Calculated properties

Calculations on a neutral native platinum interstitial in hexagonal In2PtY6 (space group P-62m) (27-atom supercell, referenced to the pure elements) with HSE06 (remark: doubtful: it includes the strain energy of another functional's geometry) yield a formation energy of -1.83 eV. Calculations on a neutral niobium antisite on the tantalum site (site 1 of 2) in triclinic ordered TiTa0.75Nb0.25C2 (space group P-1) (32-atom supercell, referenced to the pure elements) with HSE06 (remark: doubtful: it includes the strain energy of another functional's geometry) yield a formation energy of 0.20 eV. With PET-OMat-S (machine-learned potential), we obtain for a neutral zinc-site vacancy (site 2 of 6) in monoclinic ordered Cd0.25Zn0.75O (space group Pm) (32-atom supercell, referenced to the pure elements) a formation energy of 5.11 eV. With r2SCAN, we obtain for a neutral carbon-site vacancy in tetragonal Sc4CNO2 (space group I4/mmm) (40-atom supercell, referenced to the pure elements) a formation energy of 2.01 eV.